## amorphous InGaZnO4 (cooled at 3 K/ps), O atom (neighbours Ga at 1.88 Å (which has 4 O), Zn at 2.00 Å (3 O), Zn at 2.10 Å (4 O), In at 2.18 Å (5 O); 2.97 Å from the defect) at an O vacancy (charge +2; the missing O was bonded to 1 In, 1 Ga and 2 Zn; nearest metals Zn at 2.2 Å, In at 2.5 Å, Ga at 2.7 Å, Zn at 3.0 Å and In at 3.5 Å), 1 eV broadening, energy scale calibrated to ZnO's measured peak
r2SCAN with a full core hole results
remark: such values missed their lab check; a learned potential made the glass; includes a lasting rearrangement of the glass
onset of the O K-edge absorption (where the cross-section reaches 0.25 Mb): 532.42 eV
centroid of the O K-edge absorption (over 528 to 548 eV): 538.34 eV
peak energy of the O K-edge absorption (1st of 5 peaks): 533.6 eV
peak energy of the O K-edge absorption (2nd of 5 peaks): 535.5 eV
peak energy of the O K-edge absorption (3rd of 5 peaks): 537.8 eV
peak energy of the O K-edge absorption (4th of 5 peaks): 541.2 eV

## In-Ga-Zn oxide (amorphous, 3:1:1 metal atomic ratio), O atom (neighbours Ga at 1.88 Å (which has 4 O), In at 2.13 Å (5 O), In at 2.20 Å (5 O), In at 2.59 Å (4 O); 2.74 Å from the defect) at an O vacancy (charge 0; the missing O was bonded to 2 In and 1 Zn; nearest metals In at 2.0 Å, Zn at 2.1 Å, In at 2.6 Å, In at 2.7 Å and Ga at 3.4 Å), 1 eV line broadening, absolute energy scale set by the measured peak of ZnO
r2SCAN with half a core hole results
remark: such values missed their lab check; a learned potential made the glass; it may ionize in a larger cell
onset of the O K-edge absorption (where the cross-section reaches 0.25 Mb): 531.38 eV
centroid of the O K-edge absorption (over 528 to 548 eV): 538.12 eV
peak energy of the O K-edge absorption (1st of 3 peaks): 535.4 eV
peak energy of the O K-edge absorption (2nd of 3 peaks): 538.2 eV
peak energy of the O K-edge absorption (3rd of 3 peaks): 545.1 eV